Computed values

Compound	System	Functional	Remark	Shortest nonbonded distance from adsorbate N to surface Zn [Å]	Largest change in N-N bond length on adsorption [Å]
hydroxylated wurtzite ZnO(0001) (5.6 bridging OH per nm²) with adsorbed N$_2$	0.92 intact molecules per nm²	r²SCAN+rVV10	the slab has an unscreened polarization field	3.33	0.002